Calculated properties

fluorinated wurtzite ZnO(101̄0) with 11.9 F/nm², ligand transfer F* + SiH2Cl2 → Cl* + SiH2FCl, which hands Cl to a top Zn atom (originally bonded to 4 F and 1 O), in-plane supercell area: 1.34 nm2 by r2SCAN+rVV10 (remark: the surface is metastable, as it has a lower form) -> Bader charge of the reacting Zn at the TS 1.42 e, Bader charge of the reacting F at the TS -0.86 e, Bader charge of the reacting Si at the TS 2.93 e, Bader charge of the reacting Cl at the TS -0.68 e